Calculated properties

clean (111) surface of copper, (tert-butylimido)tris(dimethylamido)tantalum adsorbed on a full inhibitor layer of butanethiol (bound by BuSH → C4H9S* + ½ H2; 6.1 per nm²), slab cell with a surface area of 1.48 nm²
functional: transition-state theory on optB88-vdW//r²SCAN+rVV10
remark: not checked against measurements; with estimated vibrations
log10 of the molecular desorption rate constant in s⁻¹ at 150 °C: 11.4
log10 of the molecular desorption rate constant in s⁻¹ at 250 °C: 13.0

bare TiN(100) surface, HfCl4 adsorbed on a full inhibitor layer of aniline (bound by aniline → C6H6N* + ½ H2; 4.5 per nm²), less one molecule per cell,, slab cell with a surface area of 1.78 nm²
functional: transition-state theory on rev-vdW-DF2//r²SCAN+rVV10
remark: not checked against measurements; with estimated vibrations
log10 of the molecular desorption rate constant in s⁻¹ at 150 °C: 12.4

clean (0001) surface of ruthenium, tricarbonyl(trimethylenemethane)ruthenium adsorbed on a full inhibitor layer of butyltrihydroxysilane (bound by Si(nBu)(OH)3 → SiC4H11O3* + ½ H2; 5.1 per nm²), less one molecule per cell,, slab cell with a surface area of 1.57 nm²
functional: transition-state theory on optB88-vdW//r²SCAN+rVV10
remark: not checked against measurements; the reference layer relaxed to a lower form; with estimated vibrations
log10 of the molecular desorption rate constant in s⁻¹ at 150 °C: 10.5
log10 of the molecular desorption rate constant in s⁻¹ at 250 °C: 11.9
log10 of the molecular desorption rate constant in s⁻¹ at 350 °C: 12.8

OH-terminated amorphous HfO₂ (6.7 OH nm⁻²), tetrakis(dimethylamido)hafnium adsorbed on a full inhibitor layer of isopropanol (bound by iPrOH + OH* → C3H7O* + H2O; 5.0 per nm²), slab cell with a surface area of 1.19 nm²
functional: transition-state theory on HSE06-D3(BJ)//r²SCAN+rVV10
remark: not checked against measurements; one patch of a glass that a learned potential made; with estimated vibrations
log10 of the molecular desorption rate constant in s⁻¹ at 150 °C: 11.2
log10 of the molecular desorption rate constant in s⁻¹ at 250 °C: 12.7

α-cristobalite SiO₂(101) with a surface OCH₃ density of 4.9 nm⁻², Mo(CO)6 adsorbed, slab cell with a surface area of 1.63 nm²
functional: transition-state theory on HSE06-D3(BJ)//r²SCAN+rVV10
remark: not checked against measurements; a lower, reacted state exists
log10 of the molecular desorption rate constant in s⁻¹ at 150 °C: 11.9
log10 of the molecular desorption rate constant in s⁻¹ at 250 °C: 12.9

clean (110) surface of tungsten, H2 adsorbed on a full inhibitor layer of ethanethiol (bound by EtSH → C2H5S* + ½ H2; 6.1 per nm²), slab cell with a surface area of 1.48 nm²
functional: transition-state theory on rev-vdW-DF2//r²SCAN+rVV10
remark: r2SCAN+rVV10 missed its lab check on layers' densities and losses
log10 of the molecular desorption rate constant in s⁻¹ at 150 °C: 11.5
log10 of the molecular desorption rate constant in s⁻¹ at 250 °C: 11.4
log10 of the molecular desorption rate constant in s⁻¹ at 350 °C: 11.3
log10 of the molecular desorption rate constant in s⁻¹ at 450 °C: 11.2

Cl/Si(100)-(2×1) at one Cl per dimer atom, (cyclopentadienyl)tris(dimethylamido)hafnium adsorbed, slab cell with a surface area of 1.18 nm²
functional: transition-state theory on r²SCAN+rVV10
remark: not checked against measurements; an electron probably moves on adsorption
log10 of the molecular desorption rate constant in s⁻¹ at 150 °C: 12.7